crystal; space group; theory; formation energy [eV per atom]
tetragonal AgPdV3; I4mm; r²SCAN; -0.06
monoclinic Cl4InKZn; P21/m; r2SCAN+rVV10; -1.57
trigonal HfInO6Sb; P-31c; r²SCAN; -2.31
monoclinic CrMo2S2Se4; Pc; r2SCAN+rVV10; -0.72